1. amorphous InGaZnO4 of low density (4.75 g/cm³), Zn atom (bonded to 4 O; 3.41 Å from the defect) at an O vacancy (charge 0; the missing O was bonded to 2 In and 1 Ga; nearest metals Ga at 1.9 Å, In at 1.9 Å, In at 2.4 Å, Zn at 3.3 Å and Zn at 3.4 Å): DFT-r2SCAN (remark: not checked against measurements; a learned potential made the glass; the structure isn't a minimum in HSE06; with the core hole its sign may differ) initial-state contribution to the Zn 1s binding energy shift from the average over Zn atoms in the defect-free film -0.25 eV, Zn 1s BE shift (initial state only, same atom, defective minus pristine) -0.02 eV